First-principles data

* Ta₂NbS₆ (space group P3̄1m): optB86b-vdW total magnetic moment per atom 0.00 Bohr magnetons per atom
* Tl2Sn (space group I4/mmm): r2SCAN meta-GGA total magnetic moment per atom 0.00 Bohr magnetons per atom
* Ba₂HgAs₂ (space group Pmm2): r2SCAN+rVV10 total magnetic moment per atom 0.00 Bohr magnetons per atom
* ThRhAl (space group P6̄2m): r2SCAN meta-GGA total magnetic moment per atom 0.00 Bohr magnetons per atom
* TaSeS (space group P6₃mc): DFT-LDA total magnetic moment per atom 0.00 Bohr magnetons per atom
* Li₃LaMoN₄ (space group I222): r2SCAN meta-GGA total magnetic moment per atom 0.00 Bohr magnetons per atom
* CaHSeI (space group Pnma): r2SCAN+rVV10 total magnetic moment per atom 0.00 Bohr magnetons per atom
* K₂TiO₂F₂ (space group P2₁/m): r2SCAN+rVV10 total magnetic moment per atom 0.00 Bohr magnetons per atom